Computed values

isolated neutral Fe–Bi atom pair, state: lowest found, energy reference: free atoms / scalar-relativistic Hartree-Fock (remark: not checked against measurements; lacks spin-orbit coupling, which matters here) / interaction energy (1.6 Å apart) 19.67 eV / interaction energy (1.8 Å apart) 9.153 eV / interaction energy (2 Å apart) 4.282 eV / interaction energy (2.2 Å apart) 2.052 eV / interaction energy (2.4 Å apart) 0.800 eV
isolated neutral In–Ta atom pair, state: lowest found, energy reference: free atoms / scalar-relativistic ωB97M-V (remark: not checked against measurements) / interaction energy (0.4 Å apart) 7962.3 eV / interaction energy (0.45 Å apart) 5485.6 eV / interaction energy (0.5 Å apart) 3884.7 eV / interaction energy (0.6 Å apart) 2104.0 eV / interaction energy (0.7 Å apart) 1204.6 eV / interaction energy (0.8 Å apart) 706.6 eV
an isolated pair of neutral Be and Zn atoms, lowest electronic state found, relative to the separate atoms / scalar-relativistic ωB97M-V (remark: not checked against measurements) / interaction energy (0.35 Å apart) 682.9 eV / interaction energy (0.4 Å apart) 493.0 eV / interaction energy (0.45 Å apart) 365.6 eV / interaction energy (0.5 Å apart) 274.2 eV / interaction energy (0.6 Å apart) 156.0 eV / interaction energy (0.7 Å apart) 91.15 eV
isolated neutral Ne–I atom pair, state: lowest found, energy reference: free atoms / scalar-relativistic MP2 (remark: not checked against measurements) / interaction energy (1.8 Å apart) 4.368 eV / interaction energy (2 Å apart) 2.219 eV / interaction energy (2.2 Å apart) 1.107 eV / interaction energy (2.4 Å apart) 0.538 eV / interaction energy (2.6 Å apart) 0.251 eV / interaction energy (2.8 Å apart) 0.108 eV
an isolated pair of neutral Si and Ca atoms, lowest electronic state found, relative to the separate atoms / scalar-relativistic CCSD(T) (remark: not checked against measurements) / interaction energy (1.6 Å apart) 7.749 eV / interaction energy (1.8 Å apart) 4.039 eV / interaction energy (2 Å apart) 2.123 eV / interaction energy (2.2 Å apart) 0.349 eV / interaction energy (2.4 Å apart) -0.691 eV
isolated neutral Kr–Sn atom pair, state: lowest found, energy reference: free atoms / scalar-relativistic LDA (remark: not checked against measurements) / interaction energy (0.7 Å apart) 901.7 eV / interaction energy (0.8 Å apart) 549.5 eV / interaction energy (0.9 Å apart) 338.5 eV / interaction energy (1 Å apart) 215.4 eV / interaction energy (1.1 Å apart) 141.7 eV / interaction energy (1.2 Å apart) 95.65 eV
isolated neutral Na–Tl atom pair, state: lowest found, energy reference: free atoms / scalar-relativistic PBE0 (remark: not checked against measurements; lacks spin-orbit coupling, which matters here) / interaction energy (1.5 Å apart) 15.41 eV / interaction energy (1.6 Å apart) 10.71 eV / interaction energy (1.8 Å apart) 5.342 eV / interaction energy (2 Å apart) 2.532 eV / interaction energy (2.2 Å apart) 1.038 eV / interaction energy (2.4 Å apart) 0.238 eV
isolated neutral Sb–I atom pair, state: lowest found, energy reference: free atoms / scalar-relativistic Hartree-Fock (remark: not checked against measurements) / interaction energy (0.8 Å apart) 794.0 eV / interaction energy (0.9 Å apart) 508.0 eV / interaction energy (1 Å apart) 325.0 eV / interaction energy (1.1 Å apart) 211.9 eV / interaction energy (1.2 Å apart) 141.6 eV / interaction energy (1.3 Å apart) 96.72 eV
isolated neutral Ag–Pb atom pair, state: lowest found, energy reference: free atoms / scalar-relativistic LDA (remark: not checked against measurements) / interaction energy (0.4 Å apart) 8472.4 eV / interaction energy (0.45 Å apart) 5921.1 eV / interaction energy (0.5 Å apart) 4279.7 eV / interaction energy (0.6 Å apart) 2399.0 eV / interaction energy (0.7 Å apart) 1388.2 eV / interaction energy (0.8 Å apart) 824.1 eV
isolated neutral Tc–Au atom pair, state: lowest found, energy reference: free atoms / scalar-relativistic LDA (remark: not checked against measurements) / interaction energy (0.4 Å apart) 7706.2 eV / interaction energy (0.45 Å apart) 5359.4 eV / interaction energy (0.5 Å apart) 3811.8 eV / interaction energy (0.6 Å apart) 2079.9 eV / interaction energy (0.7 Å apart) 1202.4 eV / interaction energy (0.8 Å apart) 705.5 eV
isolated neutral Ag–In atom pair, state: lowest found, energy reference: free atoms / scalar-relativistic r2SCAN (remark: not checked against measurements) / interaction energy (0.8 Å apart) 639.5 eV / interaction energy (0.9 Å apart) 402.5 eV / interaction energy (1 Å apart) 259.9 eV / interaction energy (1.1 Å apart) 170.0 eV / interaction energy (1.2 Å apart) 111.6 eV / interaction energy (1.3 Å apart) 72.59 eV
isolated neutral Rh–Pt atom pair, state: lowest found, energy reference: free atoms / scalar-relativistic r2SCAN (remark: not checked against measurements) / interaction energy (0.4 Å apart) 7894.1 eV / interaction energy (0.45 Å apart) 5474.7 eV / interaction energy (0.5 Å apart) 3894.6 eV / interaction energy (0.6 Å apart) 2124.4 eV / interaction energy (0.7 Å apart) 1220.2 eV / interaction energy (0.8 Å apart) 709.7 eV
an isolated pair of neutral Ar and Sc atoms, lowest electronic state found, relative to the separate atoms / scalar-relativistic r2SCAN (remark: not checked against measurements) / interaction energy (0.2 Å apart) 7387.6 eV / interaction energy (0.25 Å apart) 4763.2 eV / interaction energy (0.3 Å apart) 3162.9 eV / interaction energy (0.35 Å apart) 2165.6 eV / interaction energy (0.4 Å apart) 1540.3 eV / interaction energy (0.45 Å apart) 1130.7 eV
isolated neutral Cu–In atom pair, state: lowest found, energy reference: free atoms / scalar-relativistic Hartree-Fock (remark: not checked against measurements) / interaction energy (2.2 Å apart) 0.626 eV
an isolated pair of neutral Ca and Re atoms, lowest electronic state found, relative to the separate atoms / scalar-relativistic LDA (remark: not checked against measurements; lacks spin-orbit coupling, which matters here) / interaction energy (1.6 Å apart) 5.801 eV / interaction energy (1.8 Å apart) 0.902 eV / interaction energy (2 Å apart) -0.892 eV / interaction energy (2.2 Å apart) -1.449 eV / interaction energy (2.4 Å apart) -1.507 eV
an isolated pair of neutral Nb and I atoms, lowest electronic state found, relative to the separate atoms / scalar-relativistic r2SCAN (remark: not checked against measurements) / interaction energy (2.4 Å apart) -2.968 eV
isolated neutral Pd–Cd atom pair, state: lowest found, energy reference: free atoms / scalar-relativistic Hartree-Fock (remark: not checked against measurements) / interaction energy (0.8 Å apart) 606.4 eV / interaction energy (0.9 Å apart) 377.0 eV / interaction energy (1 Å apart) 243.9 eV / interaction energy (1.1 Å apart) 160.4 eV / interaction energy (1.2 Å apart) 106.2 eV / interaction energy (1.3 Å apart) 71.07 eV
isolated neutral S–Nb atom pair, state: lowest found, energy reference: free atoms / scalar-relativistic r2SCAN (remark: not checked against measurements) / interaction energy (0.2 Å apart) 11819.4 eV / interaction energy (0.25 Å apart) 7232.6 eV / interaction energy (0.3 Å apart) 4736.6 eV / interaction energy (0.35 Å apart) 3291.1 eV / interaction energy (0.4 Å apart) 2362.0 eV / interaction energy (0.45 Å apart) 1686.0 eV
isolated neutral P–Rh atom pair, state: lowest found, energy reference: free atoms / scalar-relativistic ωB97M-V (remark: not checked against measurements) / interaction energy (1.8 Å apart) -2.387 eV / interaction energy (2 Å apart) -2.923 eV
isolated neutral Zr–Nb atom pair, state: lowest found, energy reference: free atoms / scalar-relativistic r2SCAN (remark: not checked against measurements; r2SCAN's free Zr atom has a configuration that isn't the lowest in CCSD(T)) / interaction energy (1.6 Å apart) 6.163 eV / interaction energy (1.8 Å apart) -0.857 eV / interaction energy (2 Å apart) -2.821 eV
homonuclear pair of neutral germanium atoms in isolation, state: lowest found, energy reference: free atoms / scalar-relativistic LDA (remark: not checked against measurements) / interaction energy (1.2 Å apart) 37.24 eV / interaction energy (1.3 Å apart) 22.48 eV / interaction energy (1.4 Å apart) 12.98 eV / interaction energy (1.5 Å apart) 6.786 eV / interaction energy (1.6 Å apart) 2.766 eV / interaction energy (1.8 Å apart) -1.381 eV
isolated neutral S–Ar atom pair, state: lowest found, energy reference: free atoms / scalar-relativistic PBE0 (remark: not checked against measurements) / interaction energy (0.15 Å apart) 10223.1 eV / interaction energy (0.2 Å apart) 5873.1 eV / interaction energy (0.25 Å apart) 3715.3 eV / interaction energy (0.3 Å apart) 2556.7 eV / interaction energy (0.35 Å apart) 1817.6 eV / interaction energy (0.4 Å apart) 1288.5 eV
isolated neutral In–Xe atom pair, state: lowest found, energy reference: free atoms / scalar-relativistic LDA (remark: not checked against measurements) / interaction energy (0.8 Å apart) 747.7 eV / interaction energy (0.9 Å apart) 476.3 eV / interaction energy (1 Å apart) 303.5 eV / interaction energy (1.1 Å apart) 196.2 eV / interaction energy (1.2 Å apart) 129.7 eV / interaction energy (1.3 Å apart) 87.74 eV
isolated neutral F–Ir atom pair, state: lowest found, energy reference: free atoms / scalar-relativistic PBE0 (remark: not checked against measurements) / interaction energy (0.5 Å apart) 1021.7 eV / interaction energy (0.6 Å apart) 550.2 eV / interaction energy (0.7 Å apart) 305.0 eV